First-principles data

r2SCAN+SOC run on molybdenum (Mo) [#229], (110) surface plane, film 13.4 angstroms in thickness (remark: doubtful: it includes the strain energy of another functional's geometry) finished: E_surf = 3.08 J/m^2 [lab value: Mo (bcc, Im-3m): mean surface energy 2.2 J/m²]
PET-OMAD-S (machine-learned potential) run on orthorhombic iron(II) disulfide, (010) surface plane, film 10.8 angstroms in thickness finished: E_surf = 1.41 J/m^2
PET-OMat-S (machine-learned potential) run on alpha-cristobalite silicon dioxide [#92], (001) surface plane, film 5.3 angstroms in thickness finished: E_surf = 1.92 J/m^2 [lab value: SiO2 (amorphous): mean surface energy 0.259 J/m² (296 K, surface enthalpy, dried precipitated silica gel, heat of solution calorimetry)]
DFT (LDA) run on Mn2Al5 [#127], (100) surface plane, film 13.2 angstroms in thickness (remark: doubtful: it includes the strain energy of another functional's geometry) finished: E_surf = 1.91 J/m^2
DFT-PBEsol run on dhcp elemental silver, (0001) surface plane, film 16.4 angstroms in thickness finished: E_surf = 1.02 J/m^2 [lab value: Ag (Fm-3m): mean surface energy 1.14 J/m² (crystal-vapour)]
MACE-MPA-0 (machine-learned potential) run on Cu3Ni [#221], (111) surface plane, film 6.1 angstroms in thickness finished: E_surf = 1.39 J/m^2
DFT-PBE run on TiCrC2 [#166], (11-20) surface plane, film 7.3 angstroms in thickness (remark: doubtful: it includes the strain energy of another functional's geometry) finished: E_surf = 2.85 J/m^2
DFT-PBEsol run on Ti2ZnSi [Pmmm], (110) surface, 4.5 Å film finished: E_surf = 1.81 J/m^2
DFT-PBEsol run on gallium(III) nitride (GaN) [#166], (11-20) surface plane, film 4.7 angstroms in thickness finished: E_surf = 1.46 J/m^2
PET-OMAD-S (machine-learned potential) run on TaS [P-6m2], (11-20) surface, 4.9 Å film finished: E_surf = 1.24 J/m^2
DFT-PBE run on fcc nickel, (001) surface plane, film 6.9 angstroms in thickness (remark: doubtful: it includes the strain energy of another functional's geometry) finished: E_surf = 2.20 J/m^2 [lab value: Ni (Fm-3m): mean surface energy 2.28 J/m²]
revPBE run on Cd2SeTe [#156], (11-20) surface plane, film 9.1 angstroms in thickness finished: E_surf = 0.13 J/m^2
DFT-PBE run on palladium (Pd) [#225], (111) surface plane, film 11.2 angstroms in thickness finished: E_surf = 1.40 J/m^2 [lab value: Pd (fcc, Fm-3m): mean surface energy 2.1 J/m²]
PET-OMAD-S (machine-learned potential) run on Al3Ag [#221], (111) surface plane, film 9.3 angstroms in thickness finished: E_surf = 0.75 J/m^2
DFT (LDA) run on TaMoC2 [P-6m2], (11-20) surface, 8.8 Å film finished: E_surf = 3.48 J/m^2
PET-MAD-S 1.6 (machine-learned potential) run on PtAu2Cu9 [#164], (0001) surface plane, film 19.2 angstroms in thickness finished: E_surf = 1.38 J/m^2